{"formula": "beta-Si3N4", "sg": "P63/m", "case": "interstitial Fe, charge +2, spin 2, about Ci symmetry, nucleus: Si with 4 N at 1.72 to 1.78 Å, 3.47 Å from the atom with the most spin, mean of 2 alike, the highest in isotropic coupling's size of 3 such", "xc": "r2SCAN on HSE06 geometries", "spin density integrated over the atom's Voronoi cell [electrons]": 0.001}
{"formula": "Si (silicon)", "case": "Y on a lattice site, charge 0, spin 1/2, about C1 symmetry, nucleus: Si with 3 Si at 2.30 to 2.34 Å and 1 Y at 2.70 Å, 5.12 Å from the atom with the most spin", "xc": "r2SCAN on HSE06 geometries", "remark": "sensitive to the k-mesh", "spin density integrated over the atom's Voronoi cell [electrons]": 0.088}
{"formula": "m-hafnium oxide", "case": "substitutional La on the Hf site neighboring an O monovacancy, charge -2, spin 1/2, on the O site with 3 Hf at a mean 2.08 Å, about C1 symmetry, nucleus: Hf with 7 O at 2.05 to 2.24 Å, 3.53 Å from the atom with the most spin", "xc": "PBEsol on HSE06 geometries", "spin density integrated over the atom's Voronoi cell [electrons]": 0.007}
{"formula": "α-quartz silica", "case": "substitutional N on the O site neighboring F in an interstitial position, charge +1, spin 1/2, about C1 symmetry, nucleus: F with 1 N at 1.33 Å, part of the defect, 1.33 Å from the atom with the most spin", "xc": "hybrid DFT (HSE06)", "spin density integrated over the atom's Voronoi cell [electrons]": 0.145, "s-projected spin magnetization within the atom's PAW sphere [electrons]": 0.002, "PAW-sphere p spin population of the atom [electrons]": 0.130}